Computed values

| Compound | Space group | Case | Method | Total spin moment per cell [Bohr magnetons] | Maximum site-projected spin moment [Bohr magnetons] |
|---|---|---|---|---|---|
| elemental iodine | No. 5 | V_I× center (site 3 of 4), 24-atom cell | r²SCAN | 0.961 | 0.120 |